r2SCAN+rVV10 with HSE06 band edges predicts that the ZnGeP2 (100) [I-42d]/CaHBr (001) [P4/nmm] heterojunction has a barrier height for holes going from ZnGeP2 to CaHBr of 1.53 eV and a barrier height for electrons going from CaHBr to ZnGeP2 of -1.76 eV. r2SCAN+rVV10 with HSE06 band edges predicts that the FeSi (110) [P2_13]/TaRuSb (110) [F-43m] heterojunction has a barrier height for holes going from FeSi to TaRuSb of 0.30 eV and a barrier height for electrons going from TaRuSb to FeSi of 0.51 eV. r2SCAN+rVV10 with HSE06 band edges predicts that Fd-3m MgAl2O4(110) on P42/mnm SnO2(100) has a barrier height for holes going from MgAl2O4 to SnO2 of 0.68 eV and a barrier height for electrons going from SnO2 to MgAl2O4 of 5.10 eV. r2SCAN+rVV10 with dielectric-dependent hybrid r2SCAN band edges predicts that the CdSnAs2 (110) [I-42d]/AgInSe2 (110) [I-42d] heterojunction (remark: not checked against measurements) has a barrier height for holes going from CdSnAs2 to AgInSe2 of 0.58 eV and a barrier height for electrons going from AgInSe2 to CdSnAs2 of -0.27 eV. r2SCAN+rVV10 with HSE06 band edges predicts that the LaYO3 (100) [Pnma]/Pb2O3 (10-1) [P2_1/c] heterojunction has a barrier height for holes going from LaYO3 to Pb2O3 of -0.45 eV and a barrier height for electrons going from Pb2O3 to LaYO3 of 3.92 eV. r2SCAN+rVV10 with HSE06 band edges predicts that the PbTiO3 (110) [Pm-3m]/La2O3 (110) [Ia-3] heterojunction has a barrier height for holes going from PbTiO3 to La2O3 of 0.44 eV and a barrier height for electrons going from La2O3 to PbTiO3 of -1.77 eV. r2SCAN+rVV10 with HSE06 band edges predicts that I-42d CuAlTe2(110) on F-43m GaSb(110) has a barrier height for holes going from CuAlTe2 to GaSb of -0.70 eV. r2SCAN+rVV10 with HSE06 band edges predicts that the TeO2 (110) [P4_12_12]/CaF2 (111) [Fm-3m] heterojunction has a barrier height for holes going from TeO2 to CaF2 of 2.75 eV and a barrier height for electrons going from CaF2 to TeO2 of -2.62 eV.